IrRu3Si4 (Pm, #6) by PET-OMat-S (machine-learned potential) -> volume 13.7 Å³ per atom
SiSn (P-3m1, #164) by GFN1-xTB (tight binding) -> elastic constant C44 10.61 GPa, Poisson's ratio (Hill average) 0.372, Vickers hardness (empirical estimate) 2.353 GPa, longitudinal speed of sound in a polycrystal 4.071 km/s, transverse speed of sound in a polycrystal 1.836 km/s, elastic Debye temperature 207.1 K
PbSrTiZrO6 (F-43m, #216) by DFT (PBEsol) -> density 6.770 g/cm³, mean distance to the nearest neighbour 2.141 Å, lattice constant a 8.041 Å, mean distance from the Pb site to its 12 nearest neighbours 2.843 Å
Ge2SiC (P-4m2), +2% biaxial strain in the (100) plane by r2SCAN meta-GGA -> density of states within about 0.2 eV of the Fermi level 0.058 states/eV per atom, energy relative to the unstrained cell 10.19 meV/atom, mean in-plane stress, positive in tension 4.904 GPa